Calculated properties

Crystal	Space group	Theory	Result
C<sub>14</sub>H<sub>9</sub>Cu<sub>2</sub>N<sub>5</sub>S<sub>2</sub>	P2<sub>1</sub>, no. 4	r2SCAN+rVV10	energy above the ground-state hull 214 meV atom⁻¹; atomisation energy per atom 5.20 eV atom⁻¹; ρ<sub>calc</sub> 2.11 g cm⁻³
Fe-Co-Ni compound Fe<sub>3</sub>Co<sub>2</sub>Ni<sub>3</sub>	Immm, no. 71	r²SCAN	interband imaginary permittivity ε″ at 0.5 eV 51; interband imaginary permittivity ε″ at 0.75 eV 31; interband imaginary permittivity ε″ at 1 eV 23; interband imaginary permittivity ε″ at 1.25 eV 22; interband imaginary permittivity ε″ at 1.5 eV 25; interband imaginary permittivity ε″ at 2 eV 24